LaYV2O8 (I-4m2) by HSE06 hybrid DFT => lattice thermal conductivity in its best direction at 300 K by the Boltzmann equation in HSE06 6.78 W/(m K), rise in the lattice thermal conductivity in HSE06 at 300 K with one isotope of each element 0.1 %
Na3NbO4 (C2/m) by HSE06 hybrid DFT => lattice thermal conductivity in its best direction at 300 K by the Boltzmann equation in HSE06 1.85 W/(m K), rise in the lattice thermal conductivity in HSE06 at 300 K with one isotope of each element 0.03 %
LaCrTeO6 (P-31c), temperature: 300 by HSE06 hybrid DFT (remark: without scattering by spins) => lattice thermal conductivity in its best direction at 300 K by the Boltzmann equation in HSE06 9.22 W/(m K), mean lattice thermal conductivity with one isotope of each element at 300 K by the Boltzmann equation in HSE06 8.40 W/(m K), lattice thermal conductivity along a at 300 K by the Boltzmann equation in HSE06 9.22 W/(m K), lattice thermal conductivity along b at 300 K by the Boltzmann equation in HSE06 9.22 W/(m K), lattice thermal conductivity along c at 300 K by the Boltzmann equation in HSE06 6.55 W/(m K)
ScCrTeO6 (P321), temperature: 300 by HSE06 hybrid DFT (remark: without scattering by spins) => lattice thermal conductivity in its best direction at 300 K by the Boltzmann equation in HSE06 13.78 W/(m K), mean lattice thermal conductivity with one isotope of each element at 300 K by the Boltzmann equation in HSE06 13.66 W/(m K), lattice thermal conductivity along a at 300 K by the Boltzmann equation in HSE06 13.78 W/(m K), lattice thermal conductivity along b at 300 K by the Boltzmann equation in HSE06 13.78 W/(m K), lattice thermal conductivity along c at 300 K by the Boltzmann equation in HSE06 12.81 W/(m K)
lanthanum gold oxide (LaAuO3) (Pbcm) by HSE06 hybrid DFT => lattice thermal conductivity in its best direction at 300 K by the Boltzmann equation in HSE06 10.24 W/(m K)
GaAl3N4 (Pm) by HSE06 hybrid DFT => lattice thermal conductivity in its best direction at 300 K by the Boltzmann equation in HSE06 175.93 W/(m K)
ZrSeS (P3m1), temperature: 300 by HSE06+D3 => lattice thermal conductivity in its best direction at 300 K by the Boltzmann equation in HSE06 13.81 W/(m K), mean lattice thermal conductivity with one isotope of each element at 300 K by the Boltzmann equation in HSE06 10.91 W/(m K), share of the heat-carrying phonons' scattering that is by four-phonon collisions at 300 K by the Boltzmann equation in HSE06 5.7 %, free path beyond which half of the heat is carried at 300 K by the Boltzmann equation in HSE06 58.7 nm, lattice thermal conductivity along a at 300 K by the Boltzmann equation in HSE06 13.81 W/(m K), lattice thermal conductivity along b at 300 K by the Boltzmann equation in HSE06 13.81 W/(m K)
calcium tin oxide (Ca2Sn3O8) (C2/m) by HSE06 hybrid DFT => lattice thermal conductivity in its best direction at 300 K by the Boltzmann equation in HSE06 12.60 W/(m K)